Computed values

- bilayer of GaSe-type GaInS2 (S-Ga-In-S from the bottom) on PtSe2 in AbC AbbA stacking, stacking written from the bottom layer up, anion sites capitalized, lattice mismatch fully accommodated by strain: optB86b-vdW (remark: not checked against measurements) electrostatic potential difference (vacuum above minus vacuum below) -241.0 mV, wavenumber of the rigid-layer shear mode 18.2 cm-1, layer-breathing phonon frequency with the layers treated as rigid 23.9 cm-1
- boron phosphide stacked AbA Ca on MoSSe whose S, Mo and Se planes run from the bottom up, stacking written from the bottom layer up, anion sites capitalized, lattice mismatch fully accommodated by strain: optB86b-vdW (remark: not checked against measurements) electrostatic potential difference (vacuum above minus vacuum below) 904.8 mV, layer-breathing phonon frequency with the layers treated as rigid 51.2 cm-1